At the r²SCAN level, Sc₃Ni₈Zn₃Al₂ intermetallic [Pm3̄m] shows a magnetic moment of 0.00 μB/atom. At the r2SCAN+U level, MnFeGa₂Rh₄O₁₂ [Pmm2] shows a magnetic moment of 0.05 μB/atom. At the r²SCAN level, CuO (copper monoxide) [P4₂/m] shows a magnetic moment of 0.00 μB/atom. According to r²SCAN, Fe2Rh3Si [R-3m] has a magnetic moment of 0.00 μB/atom. According to r²SCAN, Zr2GeN4 [Imma] has a magnetic moment of 0.00 μB/atom. According to r²SCAN, Sr3Ca2O5 [Immm] has a magnetic moment of 0.00 μB/atom. According to r2SCAN+U, copper cobalt indium oxide (CuCoInO₄) [Cm] has a magnetic moment of 0.00 μB/atom. At the r2SCAN+rVV10 level, yttrium bismuth tin oxide (YBiSnO₆) [P2₁/c] shows a magnetic moment of 0.00 μB/atom. According to r²SCAN, alpha-calcium pentafluoroaluminate has a magnetic moment of 0.00 μB/atom. According to r²SCAN, beryllium aluminum boride (BeAlB) [F4̄3m] has a magnetic moment of 0.00 μB/atom. According to r²SCAN, TaOsIr intermetallic [Cmmm] has a magnetic moment of 0.00 μB/atom. At the r2SCAN+U level, CuZnNiO3 [C2] shows a magnetic moment of 0.00 μB/atom. At the r2SCAN+U level, copper iron rhodium oxide (Cu₃FeRh₄O₉) [P6̄m2] (remark: the magnetic order is undecided) shows a magnetic moment of 0.00 μB/atom. At the PBEsol level, tantalum chromium gallium carbide (Ta₁₂CrGa₅C₆) [P6̄2m] (remark: the magnetic order is undecided) shows a magnetic moment of 0.03 μB/atom. According to r²SCAN, NiCuAg3 [Pbcm] (remark: the magnetic order is undecided) has a magnetic moment of 0.13 μB/atom. At the r2SCAN+U level, CoWO₃(BO₃) [C2/m] (remark: the magnetic order is undecided) shows a magnetic moment of 0.00 μB/atom. At the r2SCAN+rVV10 level, Hf2Se5 [Cmcm] shows a magnetic moment of 0.00 μB/atom. At the r²SCAN level, Ir2O3 [Pmn21] shows a magnetic moment of 0.00 μB/atom. According to r2SCAN+rVV10, zinc iron gallium telluride (Zn₃Fe₂Ga₄Te₁₂) [I4̄2m] has a magnetic moment of 0.00 μB/atom. At the r²SCAN level, vanadium tungsten germanide (V₈WGe) [P2/m] shows a magnetic moment of 0.00 μB/atom. At the r²SCAN level, manganese nickel silicide (Mn₃NiSi₄) [P2₁] shows a magnetic moment of 0.00 μB/atom. At the r²SCAN level, Pb2HfReO6 [C2/m] shows a magnetic moment of 0.00 μB/atom. According to r²SCAN, calcium niobium sulfide (CaNb₂S₆) [P1̄] has a magnetic moment of 0.00 μB/atom. According to r²SCAN, thorium iron ruthenium boride (ThFeRu₂B₂) [P6̄m2] has a magnetic moment of 0.03 μB/atom.